alpha-aluminum(III) oxide, Ga atom occupying an Al lattice site, net spin 0 μB at charge 0 and 1 μB at charge -1 / DFT-HSE06 (remark: one charge is never the lowest (negative U); from an extrapolated curve; such values missed their lab check) / reorganization energy in charge state -1, from the optimized geometry of charge state 0 1.66 eV / dimensionless Huang–Rhys coupling constant S for the defect relaxing in charge state -1 from its charge 0 geometry 31
RuAl(110) with 9.0 F per nm² on its terrace, etch step *AlF + *F → AlF2(g) (the Al is an adatom, and takes F from the terrace), 1.00 nm² cell / rev-vdW-DF2//r2SCAN+rVV10 (remark: not checked against measurements; its electronic state is in doubt; r2SCAN+rVV10's magnetism here may be an artefact) / energy barrier from the start of the reaction path 0.06 eV / reverse reaction barrier with the products still adsorbed 0.35 eV
Si3H8* on mixed Ru/Si-terminated RuSi(110) (CsCl structure) / optB88-vdW//rev-vdW-DF2 (remark: the same calculation in rev-vdW-DF2 missed its lab check on binding energies; an adsorbate has partly split) / harmonic ΔG_ads at 200 °C, 10 Pa -1.96 eV / harmonic ΔG_ads at 300 °C, 10 Pa -1.65 eV / harmonic ΔG_ads at 400 °C, 10 Pa -1.34 eV
aqueous conversion of [BiCl(OH)(H2O)4]⁺ (pentagonal pyramidal, singlet) to [BiCl(OH)(H2O)3]⁺ (square pyramidal, singlet), balanced by liquid water / r2SCAN-D4/SMD//B3LYP-D4 with no outer waters (remark: not checked against measurements) / standard Gibbs free energy change at 25 °C -6.5 kJ/mol
Ir (iridium) (No. 225), one iodine atom captured by a single vacancy, I next to 12 Ir, including the vacancy's formation, I taken from HI with release of H2 / r2SCAN+rVV10 on rescaled r2SCAN geometries (remark: not checked against measurements) / energy of solution ΔE_sol (ZPE not included) 4.69 eV / zero-point-corrected dissolution energy (zero-point term from r²SCAN) 4.70 eV
reaction Al(Me-amd)(CH3)2* → Al(CH3)2* + Me-amd* on Cu(111), Me-amd: N,N'-dimethylacetamidinate / harmonic transition-state theory on RPBE//rev-vdW-DF2 (remark: the reactant is unbound in this method, so this means little) / 200 °C forward rate constant, log10(k/s⁻¹) 10.6 / 300 °C forward rate constant, log10(k/s⁻¹) 11.2 / 400 °C forward rate constant, log10(k/s⁻¹) 11.7
polar orthorhombic (Pca21) HfO2 with Zr on 50% of the cation sites, with the dopants filling adjacent cation planes in turn, normal to the polar phase's b axis, stress-free, Hf16Zr16O64 cell / DFT (LDA) / a-axis lattice constant 5.197 Å / cell parameter b 4.997 Å / unit-cell dimension along the c axis 5.014 Å
the aqueous equilibrium [Sc(H2O)7]³⁺ + C4H4O6²⁻ ⇌ [Sc(C4H4O6)(H2O)4]⁺ + 3 H2O, ligand, in any protonation state: L-tartrate / PBE0-D3(BJ)/SMD//B3LYP-D4 with no outer waters (remark: the same calculation in ωB97M-V/SMD missed its lab check; the method's mean absolute error on like measurements is 8.8 log units) / log10 K_assoc at T = 25 °C 19.1